Simulation summary

formula; symmetry; case; method; remark; result
Zn3CdS4(11-20) surface; R3m; 5.8 Å film; DFT-r2SCAN; -; electron affinity (EA) 3.54 eV
AlAuCaSr; Amm2; -; DFT-r2SCAN; -; "unit cell dimension a 4.537 Å; unit-cell edge length b 4.446 Å; c lattice constant 11.61 Å"
B20 AlPt; -; point defect Ag_Pt, 1 in 16; DFT-r2SCAN; -; electronic DOS in a window of about ±0.4 eV centered on the Fermi energy 0.115 states/eV per atom
Co3Pt2Ni4; -; (100) film, about 11 Å thick (on the ordered crystal's own axes), with Ru for the outermost Ni; DFT-PBEsol; -; "electronic DOS in a window of about ±0.2 eV centered on the Fermi energy 1.254 states/eV per atom; spin polarization near the Fermi level -49.52 %; largest local magnetic moment (spin contribution) 1.980 Bohr magnetons"
Co2Fe6N; -; (101) slab, about 8 Å thick (on the ordered crystal's own axes); DFT-r2SCAN; -; "electronic DOS in a window of about ±0.2 eV centered on the Fermi energy 0.463 states/eV per atom; spin polarization near the Fermi level -39.17 %; largest local magnetic moment (spin contribution) 2.949 Bohr magnetons"
RuUB4; Cmmm; -; DFT-HSE06; -; electronic DOS in a window of about ±0.4 eV centered on the Fermi energy 0.338 states/eV per atom
BiCa2F(001) surface; P21/c; 10.3 Å film; vdW-DF3-opt1; -; ionization potential 4.27 eV
Co5Se8(001) surface; F-43m; 9.7 Å film; SevenNet-l3i5 (machine-learned potential); -; surface energy per unit area 0.30 J m⁻²
RuMo3Nb4; Pmmm; -; DFT-PBEsol; -; mean atomic volume 16.1 Å^3/atom
L10 NiPt; P4/mmm; Cr substituting for Pt, 1 in 16; DFT-r2SCAN; -; "electronic DOS in a window of about ±0.4 eV centered on the Fermi energy 1.008 states/eV per atom; spin polarization near the Fermi level -42.92 %; total spin moment per cell 22.94 Bohr magnetons; largest local magnetic moment (spin contribution) 3.077 Bohr magnetons"
W5Nb2Mo; Cmcm; -; DFT-r2SCAN; -; electronic DOS in a window of about ±0.4 eV centered on the Fermi energy 0.410 states/eV per atom
2H-NbSe2; -; point defect W_Nb, 1 in 8; DFT-HSE06; doubtful: it includes the strain energy of another functional's geometry; ΔE_sub 0.97 eV
Co3Ru3Ta2; P4mm; point defect Ni_Co (next to 4 Co, 4 Ru and 4 Ta), 1 in 12; r²SCAN+rVV10; -; electronic DOS in a window of about ±0.4 eV centered on the Fermi energy 0.984 states/eV per atom
FeCo4Si3; Cmmm; -; PBEsol+DMFT; -; calculated band gap Eg 0.00 eV
Sn3O4; Pbam; neutral O vacancy (site 2 of 2), 42-atom cell; DFT-r2SCAN; -; "mean radial shift ⟨Δr⟩ of the defect's first neighbours (negative if inward) 0.015 Å; maximum change in position of a host atom 0.283 Å"
PbS2(100) surface; Pnnm; 10.8 Å film; DFT-HSE06; -; "average nearest-neighbor distance 2.290 Å; distance between the top and bottom atomic planes of the slab 9.407 Å; shortest nearest-neighbor distance 2.060 Å"
PtSe2Br2; -; sheet; DFT-PBEsol; -; ionization potential 5.80 eV
Zn4TeSSe2; Pm; -; DFT-r2SCAN; -; ΔH_mix relative to Zn2SSe (Pmc21) and Zn2TeSe (Pmc21) 27.38 meV per atom
CuAlTe2; -; neutral Cu vacancy in a sheet, 36-atom cell; DFT-PBEsol; doubtful; total spin moment per cell 0.984 Bohr magnetons
Li2MgCoF6; R3; neutral Li vacancy (3-fold site), 40-atom cell, from the pure elements; r²SCAN+rVV10; -; E_f 4.21 eV
Pb2CdSeTe2; C2/m; (110) surface, 8.3 Å film; DFT (LDA); -; calculated minimum vertical band gap 1.305 eV
PbBi2O6; P-31m; -; MACE-MPA-0 (machine-learned potential); -; mean atomic volume 16.7 Å^3/atom
Sc4Mg5Ca; P4/mmm; point defect V_Sc⁰ (next to 8 Mg and 6 Sc), 40-atom cell, from the pure elements; BEEF-vdW; doubtful: it includes the strain energy of another functional's geometry; E_f 1.49 eV
RhLa2As2(11-20) surface; P63/mmc; 6.4 Å film; DFT-PBEsol; -; work function Φ 3.57 eV